DFT results

formula	space group	system	method	remark	result
YAlIn2	P4/mmm, no. 123	-	r2SCAN	-	volume 22.8 Å³/atom
ordered WS0.5Se1.5	P-6m2, no. 187	F_i[0], simulation box of 36 atoms	PBE+D3(BJ)	-	largest shift of a host atom 0.181 Å
CsRb4Ca2As3	I4/mmm, no. 139	-	PET-MAD-S 1.6+D3(BJ) (machine-learned potential)	-	bulk modulus 23 GPa
MoNiSi	F-43m, no. 216	(110) face, 5.9 Å slab	PBEsol	-	surface energy 1.98 J/m2
Cd2TeSe	C222	neutral Te vacancy, under -3.6% of biaxial strain in the (110) plane ({100} on the underlying cubic axes), 32-atom cell, from the pure elements	PBEsol	-	formation energy 2.36 eV
In6Se5S	Cm, no. 8	ultrathin sheet, 1-layer	PBE0@PBE	doubtful	electron affinity 3.82 eV
HfZrCN	R3m, no. 160	Vac_Hf[0], 28-atom cell, chemical potentials of the pure elements	r2SCAN	-	formation energy 5.46 eV
TaNbVN3	Amm2, no. 38	neutral antisite vanadium on the Ta sublattice, 30-atom cell, chemical potentials of the pure elements	r2SCAN	doubtful: it includes the strain energy of another functional's geometry	formation energy 0.18 eV